r²SCAN predicts that monoclinic TiHf$_5$N$_6$ (C2/m, #12) has a N(E$_F$) including spin-orbit coupling of 0.32 per eV per atom and a cohesive energy including spin-orbit coupling of 7.17 eV atom⁻¹.